[AM05] Ag₂InSn (P4/mmm, #123): density of electronic states g(E) within roughly 0.4 eV on either side of the Fermi level = 0.344 states/eV per atom
[DFT-PBE] AlIn3P2Sb2 (Cm): atomic volume = 30 Å^3/atom
[DFT (LDA)] Ge₃H, isolated sheet, Cl substituted for the outermost H atoms: WF = 6.0 eV
[PBE+D3(BJ)] Hf₃ZrSSe₇ (Cm, #8), isolated sheet, N = 2 layers: CBM depth below vacuum = 5.1 eV
[DFT-PBE] ordered Si₀.₅Ge₂.₅N₄ (I-4, #82): E_mix (ref. Ge₃N₄ and Si₃N₄, both I-43d) = 3.767 meV atom⁻¹
[PBE+D3(BJ)] 3R-NbS₂, isolated sheet, 1L: mean NN distance = 2.471 Å, separation of the outermost nuclei along the surface normal = 3.133 Å, lattice parameter a = 3.310 Å
[DFT (LDA)] Sb₄P₃Cl₃ (Pm, #6): density of electronic states g(E) within roughly 0.4 eV on either side of the Fermi level = 0.184 states/eV per atom
[PET-OMat-S (machine-learned potential)] cubic BaSnO3 (Pm-3m), neutral Sn vacancy, 35-atom cell, from the pure elements: formation enthalpy = 9.7 eV